Calculated properties

PBEsol (partly with r2SCAN force constants) + T-matrix and Boltzmann transport gives a chromium interstitial defect in AlN (charge state +3, 3 unpaired electrons, free-carrier scattering neglected, directionally averaged) (remark: the same calculation in r2SCAN missed its lab check on dopants that give free carriers; the defect's scattering is probably a little low; leaves out scattering by the defect's spin or reorientation) a lattice thermal conductivity at 300 K (1e17 defects/cm³) of 312 W/(m K), a lattice thermal conductivity at 300 K (1e18 defects/cm³) of 304 W/(m K), a lattice thermal conductivity at 300 K (1e19 defects/cm³) of 253 W/(m K), a lattice thermal conductivity at 300 K (1e20 defects/cm³) of 125 W/(m K) and a lattice thermal conductivity at 300 K (1e21 defects/cm³) of 41.4 W/(m K).
r2SCAN + T-matrix and Boltzmann transport gives V on In's site in wurtzite InN (P63mc) (charge +2, no free-carrier scattering, averaged over directions) (remark: this method missed its lab check on dopants that give free carriers; the defect's scattering is probably a little low; the change in the bonds probably reaches beyond the atoms calculated) a lattice thermal conductivity at 300 K (1e17 defects/cm³) of 117 W/(m K), a lattice thermal conductivity at 300 K (1e18 defects/cm³) of 115 W/(m K), a lattice thermal conductivity at 300 K (1e19 defects/cm³) of 98.1 W/(m K), a lattice thermal conductivity at 300 K (1e20 defects/cm³) of 58.4 W/(m K) and a lattice thermal conductivity at 300 K (1e21 defects/cm³) of 23.5 W/(m K).
r2SCAN + T-matrix and Boltzmann transport predicts that a molybdenum interstitial defect in zinc-blende BAs (neutral charge state, defect density 1×10²⁰ cm⁻³) (remark: this method missed its lab check) has a lattice thermal conductivity at 300 K (with only the defect's force-constant change, as if it had no mass) of 91.4 W/(m K).
HSE06 (partly with r2SCAN force constants) + T-matrix and Boltzmann transport predicts that an aluminum interstitial defect in monoclinic Ga₂O₃ (direction-averaged, q = +3, n_def = 1e20 cm⁻³, carrier-phonon scattering not included) (remark: the same calculation in r2SCAN missed its lab check on dopants that give free carriers; the defect's scattering is probably a little low) has a lattice thermal conductivity at 300 K (with only the defect's force-constant change, as if it had no mass) of 11.2 W/(m K).
HSE06 (partly with r2SCAN force constants) + T-matrix and Boltzmann transport predicts that tin-site beryllium in rutile SnO₂ (defect charge -2, Be in a relaxed off-site position, scattering by free carriers excluded, 1e20 defects per cm³, mean over crystal directions) (remark: the same calculation in r2SCAN missed its lab check on dopants that give free carriers; the defect's scattering is probably a little low) has a lattice thermal conductivity at 300 K (free paths limited by boundaries to 20 nm) of 9.17 W/(m K), a lattice thermal conductivity at 300 K (free paths limited by boundaries to 100 nm) of 14.7 W/(m K) and a lattice thermal conductivity at 300 K (free paths limited by boundaries to 1000 nm) of 21.6 W/(m K).
HSE06 (partly with r2SCAN force constants) + T-matrix and Boltzmann transport predicts that zinc-site aluminum in ZnSe (1×10²⁰ cm⁻³ of defects in the +1 charge state, neglecting phonon-carrier scattering) (remark: the same calculation in r2SCAN missed its lab check on dopants that give free carriers) has a lattice thermal conductivity at 300 K (with only the defect's mass change) of 16.3 W/(m K).
PBEsol (partly with r2SCAN force constants) + T-matrix and Boltzmann transport gives carbon-site rhenium in 4H-SiC (4H polytype, C k site, charge state +3, Re relaxed off-site, free-carrier scattering neglected, defect concentration 1×10²⁰ cm⁻³, directionally averaged) (remark: the same calculation in r2SCAN missed its lab check on dopants that give free carriers; the defect's scattering is probably a little low; from a small supercell, whose images affect the defect strongly) a lattice thermal conductivity at 300 K (with only the defect's force-constant change) of 195 W/(m K).
PBEsol (partly with r2SCAN force constants) + T-matrix and Boltzmann transport gives a magnesium interstitial defect in tetragonal GeO₂ (direction-averaged, q = +2, n_def = 1e20 cm⁻³, carrier-phonon scattering not included) (remark: the same calculation in r2SCAN missed its lab check on dopants that give free carriers; the defect's scattering is probably a little low) a lattice thermal conductivity at 300 K (free paths limited by boundaries to 20 nm) of 10.6 W/(m K), a lattice thermal conductivity at 300 K (free paths limited by boundaries to 100 nm) of 16.6 W/(m K) and a lattice thermal conductivity at 300 K (free paths limited by boundaries to 1000 nm) of 23.7 W/(m K).